Calculated properties

Compound	Space group	Case	Theory	Remark	Result
hydroxylated monoclinic HfO2(-111) with 2.3 terminal and 2.3 bridging OH per nm², after adsorption of 6.1 HCl per nm²	-	removal of one surface atom as H2O(g), periodic surface cell, 1.31 nm² in area	rev-vdW-DF2//r2SCAN+rVV10	not checked against measurements; an upper bound	minimum removal energy over the sites sampled, any ligands coming from the surface 0.85 eV
cleavage of the CF3CO–CF3 bond in gas-phase (CF3)2CO	-	parent molecule: hexafluoroacetone	ωB97M-V//ωB97X-D3(BJ)	not checked against measurements	bond strength (BDE, 0 K) 3.54 eV
a shorted capacitor of polar (Pca21) HfO2 (111) between Ru(0001) electrodes	-	6 cation planes thick, hcp Ru strained to fit the film, abrupt single-domain model, polarization counted from cubic fluorite, at the interface that the polarization points away from	r2SCAN+rVV10	not checked against measurements	out-of-plane separation Δz between the film's outermost cations and the electrode's terminating plane 2.90 Å; intralayer buckling of the electrode's 1st layer 0.14 Å; total Bader charge in the interface-side half of the electrode slab 1.31 e/nm²; mean Bader charge on the outermost oxygen atoms of the film -1.24 e; maximum vertical offset Δz of the film's O from its outermost cations (positive toward the electrode) 0.99 Å
adsorbate-free AlN(10-10)	-	etch step F2(g) → F (on 1 Al) + F (on 1 N) (F2 breaking its F-F bond), simulation box with 0.93 nm² in-plane area	r2SCAN+rVV10	charges from the smooth valence density	q_Bader summed over the atoms from the gas (adsorbed product state) -1.29 e
gaseous Ir(NMe2)	-	name: (dimethylamido)iridium	binary-encounter-Bethe (BEB) theory on Hartree-Fock orbitals with an ωB97M-V threshold	not checked against measurements; Hartree-Fock's electronic state may differ from DFT's	rate coefficient for ionization by electron impact (Maxwell–Boltzmann distribution, k_BT_e = 2 eV) 8.3e-16 m³/s; rate coefficient for ionization by electron impact (Maxwell–Boltzmann distribution, k_BT_e = 3 eV) 4.9e-15 m³/s; rate coefficient for ionization by electron impact (Maxwell–Boltzmann distribution, k_BT_e = 5 eV) 2.5e-14 m³/s; rate coefficient for ionization by electron impact (Maxwell–Boltzmann distribution, k_BT_e = 10 eV) 1.1e-13 m³/s
NO on a single free h-BN sheet	-	undissociated, 0.74 molecules/nm²	ωB97M-V//r2SCAN+rVV10	not checked against measurements	adsorption energy, negative when adsorption is favourable -0.13 eV
bixbyite In2O3	Ia-3	complex formed by an O self-interstitial and substitutional Ti on the In site (O_i–Ti_In), ground-state structure at each charge state q	DFT (r2SCAN)	one charge would lose its carrier to a band; not checked against measurements	(2+/+) defect level above the top of the valence band -0.19 eV; pressure coefficient of the energy separation from the VBM up to the (+2/+1) level -20 meV/GPa; rate of change with pressure of EC − ET for the (+2/+1) level 54 meV/GPa
gaseous V(OH)2	-	name: dihydroxovanadium	B2GP-PLYP-D3(BJ)//ωB97X-D3(BJ)	not checked against measurements	ionisation energy (vertical) 7.77 eV; adiabatic ionization energy (AIE) 7.59 eV; vertical EA 0.03 eV
reaction Ir(hfac)* → Ir(CF3C(O)CC(CF3)O)* + H* on Ir(111)	-	hfac: hexafluoroacetylacetonate	harmonic transition-state theory on RPBE//rev-vdW-DF2	-	decadic logarithm of the forward rate coefficient in s⁻¹ at 200 °C -13.3; decadic logarithm of the forward rate coefficient in s⁻¹ at 300 °C -8.8; decadic logarithm of the forward rate coefficient in s⁻¹ at 400 °C -5.6; 300 °C reverse rate constant per site at unit coverages, log10(k/s⁻¹) 2.8
gas-phase dissociative ionization e⁻ + GaMe2(hfac) → GaMe(hfac)⁺ + CH3 + 2 e⁻	-	hfac: hexafluoroacetylacetonato	ωB97M-V//ωB97X-D3(BJ)	not checked against measurements	thermodynamic threshold (T = 0 K) 9.69 eV
single O2 molecule in an interstitial position in low-density (5.53 g/cm³) amorphous InGaZnO4	-	site: beside a void, form at q = 0: triplet O2, metal bonds: none on either O	hybrid DFT (HSE06)	a learned potential made the glass; not checked against measurements, and a related check on crystals missed; one site in one model; includes a lasting rearrangement of the glass	correlation energy U 0.06 eV
gaseous Ru(Me-amd)2(CO)	-	name: carbonylbis(N,N'-dimethylacetamidinato)ruthenium	PBE0-D3(BJ)//ωB97X-D3(BJ)	not checked against measurements	ionisation energy (vertical) 6.39 eV; adiabatic ionization energy (AIE) 6.23 eV; adiabatic electron affinity (rearranged anion) 0.79 eV; vertical detachment energy of the rearranged anion 2.02 eV
amorphous Si3N4 with surface densities of 4.3 NH2 and 4.3 NH per nm²	-	reaction N-H* + Ru(EtCp)(dmpd) → N-Ru(EtCp)* + Hdmpd (Ru(EtCp)(dmpd) = (2,4-dimethylpentadienyl)(ethylcyclopentadienyl)ruthenium) at a full inhibitor layer of acetic acid (bound by AcOH + NH2* → C2H3O2* + NH3; 4.3 per nm²), 1.16 nm² of surface per supercell	rev-vdW-DF2//r2SCAN+rVV10	not checked against measurements; its edge-sharing tetrahedra may be unusually reactive; one patch of a glass that a learned potential made; the slab has a lower form	energy of the adsorbed products relative to the separated reactants 0.64 eV; reaction energy from the separated reactants to the separated products 1.57 eV
decomposition of surface-bound CH3NC(CH3)O to surface-bound CH3C(O)NCH2 and hydrogen adatom on Ru(0001)	-	-	RPBE//rev-vdW-DF2	-	activation energy (Ea) relative to the adsorbed reactant state 0.63 eV
one Ir adatom on strained Mo(110) (εxx = εyy = +1.5%)	-	-	RPBE	not checked against measurements	hopping diffusion barrier E_hop along the lowest-barrier direction 0.708 eV
two-atom system of uncharged Ne and Ba in free space	-	lowest potential curve found, separated-atom asymptote set to zero	scalar-relativistic MP2	not checked against measurements; the basis may hold a barely bound electron too tightly	potential energy of interaction with the atoms 0.35 Å apart 2799.1 eV